r2SCAN+rVV10 predicts that single Ca atom on freestanding monolayer 1H-WSe2 with an O_Se substitutional defect in the upper face (adatom site after deposition from below) (remark: the spin state depends on the k-mesh) has a Hirshfeld moment on Ca of 0.69 Bohr magnetons and a total magnetization of 0.0 Bohr magnetons.